First-principles data

formula; space group; case; theory; remark; ²⁷Al principal hyperfine constant Aii (smallest in magnitude) [MHz]; aluminum-27 A-tensor principal value ranked second by magnitude [MHz]; largest-magnitude principal value of the ²⁷Al hyperfine tensor [MHz]
alpha-Al₂O₃; R3̄c, #167; Si_Al–V_O complex, charge 0, spin 1/2, about C1 symmetry, nucleus: Al with 5 O at 1.87 to 2.05 Å, 3.11 Å from the atom with the most spin; HSE; "this charge is never the stable one; the isotropic part lacks core polarization"; 470; 471; 528
wurtzite AlN; -; Nᵢ, charge +2, spin 1/2, about C1 symmetry, nucleus: Al with 4 N at 1.86 to 1.90 Å, 4.46 Å from the atom with the most spin; HSE; the isotropic part lacks core polarization; 4.38; 4.44; 7.02